First-principles data

GGA-PBEsol run on NiSi (#62), randomly distributed Sn_Si substitutional defects, 3.1 defects per 100 lattice sites, i.e. 6% of the Si sublattice finished: closest Sn···Sn contact = 2.92 Å, minimum interatomic distance r_min for Sn-Si pairs = 2.68 Å, minimum interatomic distance r_min for Sn-Ni pairs = 2.39 Å, closest Si···Si contact = 2.57 Å, minimum interatomic distance r_min for Si-Ni pairs = 2.21 Å, closest Ni···Ni contact = 2.48 Å